Simulation summary

We ran LAK on r2SCAN geometries on an O atom (bonded to 3 Ga at 1.87 to 2.07 Å) in amorphous In-Ga mixed oxide with a molar In-to-Ga ratio of 1:2 (pristine structure from quench run 4) (remark: such values missed their lab check; a learned potential made the glass) and found that its C_Q (e²qQ/h) of ¹⁷O is 3.34 MHz.
When an O atom (bonded to 3 Ga; 2.82 Å from the defect) at an O vacancy (charge 0; the missing O was bonded to 3 Ga; nearest metals Ga at 1.4 Å, Ga at 1.7 Å, Ga at 2.8 Å, Ga at 3.1 Å and Ga at 3.3 Å) in amorphous In-Ga mixed oxide with a molar In-to-Ga ratio of 1:5 is calculated with HSE06 on r2SCAN geometries (remark: such values missed their lab check; a learned potential made the glass; includes a lasting rearrangement of the glass), the C_Q (e²qQ/h) of ¹⁷O is 4.97 MHz.
When an O atom (bonded to 2 In and 2 Zn; 3.45 Å from the defect) at interstitial H (charge -1; as H on metal; nearest metals In at 1.7 Å, Ga at 2.5 Å, Ga at 3.1 Å, Ga at 3.1 Å and In at 3.2 Å) in amorphous InGaZnO_x (In/Ga/Zn molar ratio 1/2/1) is calculated with LAK on r2SCAN geometries (remark: such values missed their lab check; a learned potential made the glass; usually not the lowest form at this charge; the sign means little, as η is near 1), the C_Q (e²qQ/h) of ¹⁷O is 1.88 MHz.
We ran r2SCAN on an O atom (bonded to 2 In and 2 Zn; 2.60 Å from the defect) at interstitial H (charge -1; as a hydroxyl; nearest metals In at 2.3 Å, In at 2.5 Å, Zn at 2.5 Å, Zn at 2.6 Å and Zn at 2.7 Å) in amorphous InGaZnO_x (In/Ga/Zn molar ratio 2/1/3) (remark: such values missed their lab check; a learned potential made the glass; metals trap two of the electrons, and in HSE06 such forms are almost never as stable as charge +1) and found that its C_Q (e²qQ/h) of ¹⁷O is -1.75 MHz and its EFG tensor asymmetry is 0.15.
We ran r2SCAN on an O atom (bonded to 1 Ga and 2 Zn; 3.97 Å from the defect) at an O vacancy holding two H (charge 0; as two H on metals; the missing O was bonded to 1 Ga and 2 Zn; nearest metals Ga at 1.8 Å, Zn at 2.0 Å, Zn at 2.1 Å, Zn at 2.8 Å and Zn at 3.7 Å) in amorphous Ga-Zn mixed oxide with a molar Ga-to-Zn ratio of 1:1 (remark: such values missed their lab check; a learned potential made the glass) and found that its C_Q (e²qQ/h) of ¹⁷O is 4.93 MHz and its EFG tensor asymmetry is 0.41.
When an O atom (bonded to 3 In; 2.74 Å from the defect) at an O vacancy with one H 3.4 Å away (charge -1; as H on metal; the missing O was bonded to 3 In and 1 Ga; the metals nearest to the vacant site are In at 1.5 Å, In at 2.0 Å, Ga at 2.2 Å, In at 3.3 Å and Ga at 3.6 Å) in amorphous In-Ga oxide (In:Ga = 1:1) is calculated with HSE06 on r2SCAN geometries (remark: such values missed their lab check; a learned potential made the glass; metals trap two of the electrons, and in HSE06 such forms are almost never as stable as charge +1), the C_Q (e²qQ/h) of ¹⁷O is 5.24 MHz.
When an O atom (bonded to 1 In and 1 Ga at 1.80 to 2.07 Å) in amorphous In-Ga mixed oxide with a molar In-to-Ga ratio of 3:1 (pristine structure from quench run 8) is calculated with r2SCAN with semicore states (remark: such values missed their lab check; a learned potential made the glass), the C_Q (e²qQ/h) of ¹⁷O is -5.75 MHz.
We ran r2SCAN with semicore states on an O atom (bonded to 2 In and 2 Zn at 1.90 to 2.17 Å) in amorphous In-Zn mixed oxide with a molar In-to-Zn ratio of 1:2 (pristine structure from quench run 4) (remark: such values missed their lab check; a learned potential made the glass) and found that its C_Q (e²qQ/h) of ¹⁷O is -2.05 MHz.
We ran r2SCAN with semicore states on an O atom (bonded to 4 In at 2.09 to 2.35 Å) (the lower in coupling of 2 such) in amorphous In-Zn mixed oxide with a molar In-to-Zn ratio of 2:1 (pristine structure from quench run 7) (remark: such values missed their lab check; a learned potential made the glass) and found that its C_Q (e²qQ/h) of ¹⁷O is -2.40 MHz.
We ran HSE06 on r2SCAN geometries on an O atom (bonded to 3 In; 3.93 Å from the defect) at interstitial H (charge -1; as a hydroxyl; nearest metals In at 2.6 Å, Zn at 2.8 Å, In at 2.8 Å, In at 2.9 Å and In at 3.0 Å) in amorphous InGaZnO_x (In/Ga/Zn molar ratio 3/1/1) (remark: such values missed their lab check; a learned potential made the glass; it may ionize in a larger cell; metals trap two of the electrons, and in HSE06 such forms are almost never as stable as charge +1; includes a lasting rearrangement of the glass) and found that its C_Q (e²qQ/h) of ¹⁷O is 5.48 MHz.
We ran r2SCAN on an O atom (neighbours Ga at 1.88 Å (which has 4 O), Ga at 1.96 Å (5 O), Ga at 2.02 Å (5 O); 2.61 Å from the defect) at an O vacancy (charge +2; the missing O was bonded to 1 In and 2 Ga; nearest metals In at 1.8 Å, Ga at 2.2 Å, Ga at 2.5 Å, In at 3.2 Å and Ga at 3.5 Å) in amorphous InGaZnO_x (In/Ga/Zn molar ratio 1/4/1) (remark: such values missed their lab check; a learned potential made the glass; includes a lasting rearrangement of the glass) and found that its C_Q (e²qQ/h) of ¹⁷O is 7.49 MHz and its EFG tensor asymmetry is 0.31.
We ran LAK on r2SCAN geometries on an O atom (bonded to 1 In and 3 Zn; 2.96 Å from the defect) at interstitial H (charge -1; as H on metal; nearest metals Zn at 1.6 Å, Zn at 1.9 Å, In at 2.2 Å, Zn at 3.0 Å and Zn at 3.1 Å) in amorphous In-Zn mixed oxide with a molar In-to-Zn ratio of 1:3 (remark: such values missed their lab check; a learned potential made the glass; usually not the lowest form at this charge) and found that its C_Q (e²qQ/h) of ¹⁷O is -3.84 MHz.
We ran r2SCAN on an O atom (bonded to 3 Ga; 3.81 Å from the defect) at an O vacancy (charge +2; the missing O was bonded to 2 Ga; nearest metals Ga at 2.5 Å, Ga at 2.9 Å, Ga at 3.2 Å, Ga at 3.4 Å and Ga at 3.6 Å) in am-Ga2O3 (remark: such values missed their lab check; a learned potential made the glass; includes a lasting rearrangement of the glass) and found that its C_Q (e²qQ/h) of ¹⁷O is 6.13 MHz and its EFG tensor asymmetry is 0.18.
When an O atom (bonded to 1 Ga and 3 Zn; 3.55 Å from the defect) at interstitial H (charge +1; as a hydroxyl; nearest metals Ga at 2.4 Å, Zn at 2.5 Å, Zn at 2.6 Å, Zn at 2.8 Å and Ga at 2.9 Å) in amorphous Ga-Zn oxide (Ga:Zn = 1:2) is calculated with LAK on r2SCAN geometries (remark: such values missed their lab check; a learned potential made the glass; includes a lasting rearrangement of the glass), the C_Q (e²qQ/h) of ¹⁷O is 2.53 MHz.
When an O atom (bonded to 3 Ga at 1.86 to 1.90 Å) in amorphous Ga-Zn oxide (Ga:Zn = 2:1) (defect-free, quenched sample 7) is calculated with r2SCAN with semicore states (remark: such values missed their lab check; a learned potential made the glass), the C_Q (e²qQ/h) of ¹⁷O is 5.68 MHz.
When an O atom (neighbours In at 2.05 Å (which has 5 O), In at 2.08 Å (5 O), In at 2.13 Å (6 O); 2.53 Å from the defect) at an O vacancy with one H 2.7 Å away (charge -1; as H on metal; the missing O was bonded to 1 Ga and 2 Zn; the metals nearest to the vacant site are Ga at 1.4 Å, Zn at 1.8 Å, Ga at 2.9 Å, Zn at 3.4 Å and Ga at 3.7 Å) in InGaZnO4 (amorphous, low density, 5.53 g/cm³) is calculated with LAK on r2SCAN geometries (remark: such values missed their lab check; a learned potential made the glass; metals trap two of the electrons, and in HSE06 such forms are almost never as stable as charge +1), the C_Q (e²qQ/h) of ¹⁷O is 5.17 MHz and the EFG tensor asymmetry is 0.39.